Simulation summary

Task: estimate the PBEsol result for rock-salt CaSe.
Answer: electron effective mass 0.37 m0

Task: estimate the PET-MAD-S 1.6 (machine-learned potential) result for Na6SbBi [#187].
Answer: volume 29.9 Å³/atom

Task: estimate the r²SCAN result for a 2D form of ordered SnS0.5Se0.5.
Answer: E_vac − E_VBM 4.38 eV

Task: estimate the PBE result for a 2D form of MnBr2 (at the lattice parameters of FeBr2).
Answer: E_vac − E_VBM 5.53 eV

Q: What does LDA give for GeSiN2O [#9] (ε_biax = -1.5% in the (010) plane)?
A: The calculated energy gap is 4.25 eV.

Task: estimate the r2SCAN+rVV10 result for ordered W0.5Mo0.5Co3 [#187].
Answer: total magnetic moment per atom 0.45 μB/atom

Q: What does AM05 give for TaSi5C6 [#156]?
A: The density of states N(E) averaged over approximately EF ± 0.4 eV is 0.185 states/eV per atom.

Q: What does MS2 give for LiTaF3 [R-3]?
A: The calculated direct gap Eg,dir is 0.416 eV.

Task: estimate the PBEsol result for ordered Cd0.5Zn0.5Te [#8] (ε_biax = -3% in the (001) plane).
Answer: hole eff. mass (directional harmonic avg.) 0.206 m0, total energy per atom referenced to zero strain 12.25 meV per atom and mean in-plane stress (negative in compression) -2.082 GPa

Q: What does PET-OMat-S (machine-learned potential) give for VTaO4 [#36] (under an applied pressure of 5 GPa)?
A: The volume is 11.6 Å³/atom.

Q: What does PBEsol give for TaW7 [#10] (uniaxial [001] strain of -0.75%)?
A: The unit cell dimension a is 2.749 Å, the lattice parameter b is 8.972 Å, the cell parameter along the c axis is 5.208 Å, the calculated density is 19.27 g cm⁻³, the mean nearest-neighbour (NN) spacing is 2.721 Å and the shortest Ta–X distance (X in the first shell) is 2.725 Å.

Task: estimate the r²SCAN result for double perovskite Ba2MnWO6 [Fm-3m].
Answer: total magnetic moment per atom 0.00 μB/atom

Task: estimate the PET-OMat-S (machine-learned potential) result for RuCuAl [#74] (remark: without LO-TO splitting).
Answer: highest Γ-point phonon frequency 398 cm-1

Q: What does SevenNet-0 (machine-learned potential) give for WRh3 [#194]?
A: The ΔHf is -0.33 eV atom⁻¹.

Q: What does PBEsol give for CaTlGaN2 [#8]?
A: The volume is 14.7 Å³/atom.

Q: What does PBE+D3(BJ) give for SiCO4 [#65]?
A: The hole eff. mass (directional harmonic avg.) is 1.482 m0.